DFT results

SnPt2S2TeSe3 (Cm, no. 8); HSE06+D3(BJ); formation energy -0.52 eV atom⁻¹
Nb2B3 (Imm2, no. 44); DFT-HSE06; formation energy -0.64 eV atom⁻¹
Cs2AgCl (R3m); DFT-HSE06; formation energy -0.95 eV atom⁻¹
MgMoN2 (P63mc, no. 186); AM05 (remark: doubtful: it includes the strain energy of another functional's geometry); formation energy -0.79 eV atom⁻¹
Lu6In2O (Fm-3m, no. 225); DFT (LDA); formation energy -0.96 eV atom⁻¹
YRuRhAs2 (I-4m2, no. 119); vdW-DF2; formation energy -0.53 eV atom⁻¹
LaCa4Mg (P4/mmm); DFT-r2SCAN; formation energy 0.02 eV atom⁻¹
ZnAsSe (P-3m1, no. 164); DFT-PBEsol; formation energy -0.25 eV atom⁻¹
NiAuCd2 (R3m, no. 160); DFT-r2SCAN; formation energy 0.11 eV atom⁻¹
Hf2RuSi2 (Immm, no. 71); DFT-HSE06; formation energy -0.96 eV atom⁻¹
Sc3Al (Pm-3m); TPSS; formation energy -0.25 eV atom⁻¹
MgHg3SeSTe2 (Pm, no. 6); DFT-r2SCAN; formation energy -0.46 eV atom⁻¹
Mg2SiGeP3Bi (P1, no. 1); DFT-PBEsol; formation energy -0.20 eV atom⁻¹
GaY4N5 (Imm2, no. 44); DFT-PBEsol; formation energy -1.26 eV atom⁻¹
Ge3SiC4 (Pm, no. 6); PET-OMAD-S (machine-learned potential); formation energy 0.75 eV atom⁻¹
ZrTi2Se3H3I3 (Cm, no. 8); r2SCAN+D3(BJ); formation energy -1.01 eV atom⁻¹
Ti2Zn2InGa (P-6m2, no. 187); DFT-HSE06 (remark: doubtful: it includes the strain energy of another functional's geometry); formation energy -0.22 eV atom⁻¹
KFeO3 (R3, no. 146); DFT-HSE06; formation energy -1.16 eV atom⁻¹
Mg2Cd5S7 (R3m); vdW-DF-cx (remark: doubtful: it includes the strain energy of another functional's geometry); formation energy -0.91 eV atom⁻¹
ZrN (P63/mmc); PET-OMAD-S (machine-learned potential); formation energy -1.94 eV atom⁻¹ [measured: ZrN (Fm-3m): formation enthalpy -87 kcal/mol, or -1.89 eV/atom (298 K)]
Ti2Re (P-3m1, no. 164); OFR2; formation energy -0.34 eV atom⁻¹
TaAg (P4/mmm, no. 123); r2SCAN+rVV10; formation energy 0.40 eV atom⁻¹
K3AuS2 (R-3c, no. 167); WC (remark: doubtful: it includes the strain energy of another functional's geometry); formation energy -0.97 eV atom⁻¹
Sr2SnF8 (C2/m, no. 12); MS-B86bl; formation energy -3.16 eV atom⁻¹